DFT results

HSE06 + spin-orbit coupling predicts that As4Cd2GeSi [I-4] has a undoped conductivity over relaxation time (600 K) of 0.00013 ×10¹⁸ per Ω m s and a undoped conductivity over relaxation time (900 K) of 0.0069 ×10¹⁸ per Ω m s.
HSE06 + spin-orbit coupling predicts that alpha-As2Te3 [C2/m] has a undoped conductivity over relaxation time (300 K) of 3.9e-05 ×10¹⁸ per Ω m s, a undoped conductivity over relaxation time (600 K) of 0.030 ×10¹⁸ per Ω m s and a undoped conductivity over relaxation time (900 K) of 0.37 ×10¹⁸ per Ω m s.